Calculated properties

When BaCuScS$_{3}$ [Cmcm] is calculated with r²SCAN+rVV10, the net magnetization is 0.00 μB per atom.